First-principles data

DFT-HSE06 run on monoclinic Mn2 Ni4 Zn3 (C2/m, #12), (001) surface plane, 7.4 Å slab (remark: doubtful) finished: WF = 4.09 eV
DFT-HSE06 run on CuSnSb (P3m1), (11-20) surface, 10.1 Å film finished: WF = 4.56 eV
HSE03 run on tetragonal Au2 Sn1 Y2 (P4_2/mnm, #136), (101) surface plane, 10.7 Å slab finished: WF = 3.59 eV
HSE12 run on hexagonal Ba1 Ni2 Si1 (P6_3/mmc, #194), (11-20) surface plane, 10.0 Å slab finished: WF = 2.69 eV
DFT-PBEsol run on hexagonal Al2 Ca1 Pd4 Y1 (P-6m2, #187), (11-20) surface plane, 6.5 Å slab finished: WF = 3.82 eV
DFT-HSE06 run on monoclinic Mn1 S3 Zr1 (P2_1/m, #11), (100) surface plane, 13.9 Å slab (remark: doubtful: this k-mesh is coarse for a metal) finished: WF = 5.25 eV
DFT-PBEsol run on tetragonal RuB (ruthenium monoboride) (I4_1md, #109), (110) surface plane, 9.0 Å slab finished: WF = 4.36 eV
DFT-r2SCAN run on orthorhombic Cu1 Fe5 Ni6 (Cmmm, #65), (010) surface plane, 5.3 Å slab finished: WF = 4.69 eV
DFT-PBEsol run on half-Heusler MgPdSb (F-43m, #216), (110) surface plane, 15.5 Å slab finished: WF = 4.44 eV
DFT-r2SCAN run on Sc3NiC4 (Immm), (100) surface, 5.1 Å film finished: WF = 3.83 eV
DFT-HSE06 run on rhombohedral Cu3 Ni3 Ti2 (R32, #155), (10-10) surface plane, 7.8 Å slab finished: WF = 4.26 eV
DFT-r2SCAN run on Ga1 In5 Mg4, slab model of the (001) surface, thickness t ≈ 14 Å (ordered-cell indices), Pb substitution at the outermost In sites finished: WF = 3.85 eV
MS1 run on monoclinic Ag3 Au2 (C2/m, #12), (001) surface plane, 13.6 Å slab finished: WF = 4.22 eV
DFT-PBEsol run on rhombohedral Ag2 Al1 Cu1 Sc4 (R-3m, #166), (11-20) surface plane, 7.1 Å slab finished: WF = 3.78 eV
EV93 run on rhombohedral Nb1 Ni3 (R-3m, #166), (0001) surface plane, 12.8 Å slab finished: WF = 4.27 eV
DFT-r2SCAN run on Ta1 Ti2, slab model of the (10-11) surface, slab thickness of about 9 Å finished: WF = 4.52 eV
DFT-HSE06 run on orthorhombic Mn1 Pt6 Zn5 (Cmmm, #65), (010) surface plane, 18.1 Å slab (remark: not the ground state) finished: WF = 4.58 eV
DFT-HSE06 run on monoclinic Mo1 Ta3 (P2_1/m, #11), (010) surface plane, 9.2 Å slab finished: WF = 4.87 eV
r2SCAN+SOC run on La3IrPt (C2/m), (100) surface, 14.2 Å film finished: WF = 2.62 eV
DFT-r2SCAN run on orthorhombic Al2 Ba1 Pd1 Pt1 (Cmme, #67), (110) surface plane, 8.9 Å slab finished: WF = 3.22 eV
DFT-r2SCAN run on tetragonal Fe1 Mo1 Ti2 (P4/mmm, #123), (110) surface plane, 8.5 Å slab finished: WF = 4.40 eV
DFT-r2SCAN run on Y3NiIn2Ga3 (P-62m), (10-10) surface, 12.3 Å film finished: WF = 3.55 eV
WC run on SrPd2Bi (Pna21), (100) surface, 11.6 Å film finished: WF = 2.47 eV
DFT-PBEsol run on Co2GaGe (Fm-3m), (110) surface, 4.0 Å film finished: WF = 4.91 eV